crystal	space group	system	theory	remark	result
α-cristobalite SiO2(101) with 4.9 single silanols per nm²	-	band of the O-H stretch of hydrogen-bonded OH bonded to Si (the higher in wavenumber of 2 such; one mode per cell) at the reacting site after the step Ge-O-H* + HfCl4 → Ge-O-HfCl3* + HCl (earlier: GeCl4 binds at O-H and loses Cl as HCl, then H2O replaces the grafted group's Cl with OH, releasing HCl (three times)), 1.6 nm² cell	PBEsol	the product may have lower forms	mean length of the stretching bonds 0.994 Å
copper	Fm-3m	(111) cleavage with Bi replacing Cu atoms at the fracture plane, bismuth sheet concentration 6.03/nm², equivalent to 1 in every 3 primitive planar cells, neutral supercell, split at an interlayer distance of 2.06 Å	r2SCAN	the guests by themselves already part the crystal	traction (at a rigid opening of 0.25 Å) 4.94 GPa; traction (at a rigid opening of 0.45 Å) 6.19 GPa; traction (at a rigid opening of 0.59 Å) 6.38 GPa; traction (at a rigid opening of 0.65 Å) 6.33 GPa; traction (at a rigid opening of 0.9 Å) 5.75 GPa; traction (at a rigid opening of 1.4 Å) 3.67 GPa